DFT results

SOGGA run on TmCo2Ge2 (I4/mmm, No. 139) finished: density of states within about 0.2 eV of the Fermi level = 1.976 states/eV per atom, spin polarisation near the Fermi level = -73.66 %, largest spin moment on one atom = 1.386 μB
PBEsol run on BaTiO3 (C222_1, No. 20) finished: formation energy = -3.21 eV/atom; vs experimental value: BaTiO3 (P4mm): formation enthalpy -1659.8 kJ/mol (298 K)
PBEsol run on Mg2HfTiP4 (P-1, No. 2) finished: density of states within about 0.4 eV of the Fermi level = 0.263 states/eV per atom
PBEsol run on face-centered cubic Ni finished: net magnetic moment = 0.61 μB/atom; vs experimental value: saturation moment per atom 0.6 μB (fcc)
r²SCAN run on TiMo3S2Te6 (P3m1), Se substituting for Te (site 1 of 6), 1 in 24 finished: density of states within about 0.4 eV of the Fermi level = 0.242 states/eV per atom
r²SCAN run on MnPd12Au3 (P4/mmm, No. 123) finished: lattice constant a = 3.941 Å, lattice constant c = 15.86 Å
r²SCAN run on Sc4TlIn3Se8 (R-3m, No. 166) (remark: doubtful) finished: mean electron effective mass = 0.77 m_e
HSE06 run on In3AlN3P (P3m1), (11-20) surface, 5.3 Å film finished: calculated smallest direct gap = 1.530 eV
HSE06+D3(BJ) run on ZrS2 (P63mc), Cl substituting for S (site 1 of 2), 1 in 16 finished: substitution energy = 0.03 eV
PBEsol run on Fe2PtNi (I-4m2, No. 119) finished: lattice constant a = 3.653 Å, lattice constant c = 7.304 Å, density = 12.45 g/cm³, mean distance to the nearest neighbour = 2.583 Å, shortest distance between two atoms = 2.583 Å
r²SCAN run on TaRuRhGa (I-4m2, No. 119), point defect Zn_Ga, substitution level 1/8 finished: density of states within about 0.4 eV of the Fermi level = 0.305 states/eV per atom
HSE06 run on Ni2CuIn2 (P3m1, No. 156) finished: calculated band gap = 0.00 eV
r²SCAN run on Ti5Nb3C2N6 (Pm, No. 6) finished: lattice constant a = 5.314 Å, lattice constant b = 3.057 Å, lattice constant c = 10.13 Å
LDA run on orthorhombic SiAs2 (Pbam, No. 55), point defect In_Si (site 1 of 2), substitution level 1/16 (remark: doubtful: it includes the strain energy of another functional's geometry) finished: substitution energy = 0.65 eV
LAK run on Ni6InSn (P-6m2, No. 187) finished: density of states within about 0.4 eV of the Fermi level = 1.029 states/eV per atom
HSE06 run on Ni3GeSi2, (001)-cut slab, approximately 8 Å in thickness, {101}-oriented in the parent tetragonal frame, platinum in place of the outermost nickel finished: work function = 4.94 eV
PBEsol run on MnZrO3 (R3c, No. 161), point defect V_Mn^0, supercell of 40 atoms finished: calculated widest gap near the Fermi level = 0.404 eV, calculated gap between filled and empty levels = 0.366 eV
vdW-DF2 run on Pd2CuAl (I4/mmm), (100) surface, 6.0 Å film finished: work function = 4.64 eV
r²SCAN run on P4N3Cl11 (R3, No. 146), point defect O_N, substitution level 1/6 finished: lattice constant a = 10.69 Å, lattice constant c = 15.09 Å, mean distance from the doped site to its 2 nearest neighbours = 1.611 Å, change in volume per atom = 1.681 %
AM05+U run on Gd3CoAlS7 (P6_3, No. 173) finished: largest spin moment on one atom = 6.890 μB
PBEsol run on Ta5VCrGa (Pmm2, No. 25) finished: density of states within about 0.4 eV of the Fermi level = 0.873 states/eV per atom, spin polarisation near the Fermi level = -8.22 %, shear modulus (Hill average) = 89.62 GPa, Young's modulus (Hill average) = 233.5 GPa, highest zone-centre vibration of the computed cell = 300.4 cm⁻¹, largest spin moment on one atom = 0.980 μB
PBEsol run on WIr2Ga (1 1 0) (P4/mmm, No. 123), film thickness 6.0 Å finished: density of states within about 0.2 eV of the Fermi level = 0.809 states/eV per atom
r2SCAN+SOC run on WC-type HfS (11-20) (P-6m2, No. 187), film thickness 10.1 Å finished: density of states within about 0.2 eV of the Fermi level = 0.624 states/eV per atom
HSE06 run on YIr3 (C2/m, No. 12), point defect V_Ir^0 (site 1 of 3), supercell of 36 atoms finished: density of states within about 0.4 eV of the Fermi level = 0.577 states/eV per atom
r²SCAN run on Ru4Ni3PtAl8 (I4/mmm) finished: formation energy = -0.85 eV/atom
HSE06 run on Ta3NbC (1 1 0) (C2/m, No. 12), film thickness 12.5 Å finished: work function = 3.46 eV
r2SCAN+rVV10 run on Pd5SnSe (P4/mmm, No. 123), point defect Se_Pd^0 (12-fold site), supercell of 28 atoms finished: density of states within about 0.4 eV of the Fermi level = 0.511 states/eV per atom
HSE06 run on Cd3Hg2S3Se2 (1 0 0) (C2, No. 5), film thickness 18.8 Å finished: mean distance to the nearest neighbour = 2.503 Å, distance between the film's outermost nuclei = 18.55 Å, shortest distance between two atoms = 2.298 Å
r2SCAN+D3(BJ) run on AuAsS4 (P-1, No. 2), point defect Au_S^0 (site 3 of 4), 36-atom cell, chemical potentials of the pure elements finished: formation energy = 1.32 eV
PBEsol run on Ba2Pd6AlB (C2/m), neutral Pd vacancy, 30-atom cell (remark: doubtful: it relaxed to a cell whose proportions differ from the given one's by over 8%) finished: density of states within about 0.4 eV of the Fermi level = 0.392 states/eV per atom
HSE12s run on SrSm2Al2O7 (I4/mmm, No. 139) finished: largest spin moment on one atom = 4.955 μB
MS1 run on Ni2Al9 (P2_1/c, No. 14), point defect Zn_Al (site 5 of 5), substitution level 1/36 finished: density of states within about 0.4 eV of the Fermi level = 0.313 states/eV per atom